Fe3Pd5 (Cmmm), spins alternating (100) planes / v2-sregTM / magnetization M 0.00 μ_B/atom
tetragonal Ag₂CuSiO₄ (I4̄) / DFT-r2SCAN / magnetization M 0.12 μ_B/atom
trigonal Ag₃Ir₂Co₅ (P3m1) / v2-sregTM / magnetization M 0.92 μ_B/atom
Mn2SeTe (Pmmn) / WC (remark: not the ground state) / magnetization M 2.33 μ_B/atom
RbPrSe2 (R-3m) / PBEsol+SOC / magnetization M 0.49 μ_B/atom
monoclinic Co₆PtNi (C2/m) / DFT-r2SCAN / magnetization M 1.53 μ_B/atom
rhombohedral Fe₂Co₂In (R3̄m) / DFT-PBEsol / magnetization M 1.59 μ_B/atom
BiGa2FeO6 (R3), on the lattice of BiIn2FeO6 / DFT (LDA) / magnetization M 0.50 μ_B/atom